Computed values

Within DFT-r2SCAN, Ti2V2Mn2FeCo [P4mm] is found to have a computed Eg of 0.00 eV.
Within DFT-PBEsol, HfGe2N4 [R3m] is found to have a lattice parameter along the a axis of 6.007 Å, a c-axis lattice parameter of 15.00 Å, a crystal density of 8.070 g/cm³, an avg. NN distance rNN of 1.975 Å and an average distance from Ge to its 3 nearest neighbors of 1.965 Å.
A (001)-oriented surface of Mg2ZnO3 [Immm] (4.5 Å thin film) was studied in SevenNet-0+D3(BJ) (machine-learned potential), where its surface energy σ equals 2.64 J m-2.
The (11-20) surface of InAl2Sb3 [P3m1] (9.0 Å film) was studied in DFT (LDA), where its CBM depth below vacuum equals 4.00 eV.